Simulation summary

crystal, symmetry, system, theory, remark, ionization energy from the highest occupied level of the H-containing surface [eV]
Al₂O₃, R-3c, "(01-12) cleavage with H occupying interstitial sites on the fracture plane, corundum-type structure, 2.05 H per nm² or 1 per 2 primitive cells of the plane, neutral cell, cut between atomic planes 1.35 Å apart, with O outermost on both sides, with H on the relaxed surface after cleaving", DFT (r2SCAN), may depend on the slab's thickness; may be a surface state, 3.78